Calculated properties

H abstraction from N2H4* forming NH2NH* and H* on Ru(0001) functionalized with 1.9 acac per nm², 1.59 nm² cell, acac: acetylacetonate; optB88-vdW//rev-vdW-DF2 (remark: the same calculation in rev-vdW-DF2 missed its lab check on clean surfaces' barriers; the barrier may be far too high, as the path may not begin at the reactant's lowest pose; the clean surface's cell may differ in width); energy of the transition state less that on the clean surface, both relative to the gas -0.01 eV
reaction Mo((CH3)3CN)2(N(CH3)2)2* → Mo((CH3)3CN)(N(CH3)2)2* + (CH3)3CN* on Mo(110) precovered with 3.4 N(CH3)2 per nm², 1.75 nm² cell; rev-vdW-DF2 (remark: this method missed its lab check on clean surfaces' barriers; it binds differently on the clean surface); energy of the transition state less that on the clean surface, both relative to the gas 4.85 eV
the reaction HCOOH* → HCOO* + H* on Rh(111) precovered with 4.0 C per nm², 1.01 nm² cell; r2SCAN+rVV10//rev-vdW-DF2 (remark: the same calculation in rev-vdW-DF2 missed its lab check on clean surfaces' barriers; the slab's lower magnetic state isn't used; the clean surface's value is doubtful); energy of the transition state less that on the clean surface, both relative to the gas 0.23 eV
SiH2I2* → SiHI2* + H* on Si-terminated tetragonal MoSi2(112) with 16.9 preadsorbed Si atoms/nm², 1.24 nm² cell; rev-vdW-DF2 (remark: this method missed its lab check on clean surfaces' barriers; the layer has a lower arrangement that the search missed; the surface itself rearranges; counts from the reactant's rearranged layer; a lower path, on which other bonds change too, may exist; the clean surface was searched harder than the layer); energy of the transition state less that on the clean surface, both relative to the gas -0.01 eV
the reaction AlH3(N(CH3)3)* → AlH3* + N(CH3)3* on Al/Ni-terminated NiAl(110) precovered with 6.4 Cl per nm², 0.94 nm² cell; rev-vdW-DF2 (remark: this method missed its lab check on clean surfaces' barriers; the search may have missed a lower arrangement of the layer; only an estimate, as no saddle converged; the clean surface's value is doubtful); energy of the transition state less that on the clean surface, both relative to the gas -0.03 eV
surface reaction O2(ads) → 2 O(ads) on Ir(111) with 1.2 preadsorbed EtCp ligands per nm², 1.61 nm² cell; RPBE//rev-vdW-DF2 (remark: the clean surface's cell may differ in width); energy of the transition state less that on the clean surface, both relative to the gas 0.03 eV